At the DD-PBE0 on HSE06 geometries level, Co on Al's site in wurtzite AlN (space group P63mc) (charge +1, spin 5/2, about C3v symmetry, nucleus: Al with 4 N at 1.89 Å, 4.99 Å from the atom with the most spin) shows a quadrupole coupling eQVzz/h of ²⁷Al of 0.83 MHz and a net spin on the atom (in its Voronoi cell) of 0.000 electrons. At the r²SCAN+rVV10 level, the band of the symmetric Si-C stretch of CH3 bonded to Si (mixed with the symmetric Si-O stretch of O bonded to two Si; one mode per cell) at the reacting site before the step O-SiMe3* + AlCl3 → O-AlCl2* + SiMe3Cl (earlier: SiMe3(NMe2) binds at O-H and loses NMe2 as HNMe2) on OH-terminated α-cristobalite SiO2(101) with 4.9 single Si-OH groups per nm² (A_cell = 1.6 nm²) (remark: such values missed their lab check in r2SCAN+rVV10; less sure, as it couples to atoms that were held) shows a harmonic wavenumber of 600 cm-1 and a harmonic wavenumber with D in place of H of 545 cm-1. According to hybrid DFT (HSE06), Sc on Hf's site in HfO2 (space group Pca21) (charge 0, spin 1/2, about C1 symmetry, nucleus: O with 3 Hf at 2.10 to 2.19 Å and 1 Sc at 2.31 Å, 2.77 Å from the atom with the most spin) (remark: a lower, rearranged state exists; the electron may be partly the host's own) has a net p spin on the atom (in its PAW sphere) of 0.019 electrons. At the r²SCAN+rVV10 level, the reaction OH(surface) + 1/2 F2(g) → F(surface) + 1/2 O2(g) + 1/2 H2(g) on F-for-OH exchanged Si(111) (0.9 per nm²) starting from one OH on every top Si (A = 1.15 nm² per surface cell) (remark: this method missed its lab check on metals) shows a mean reaction energy (from zero up to this coverage) of -0.65 eV.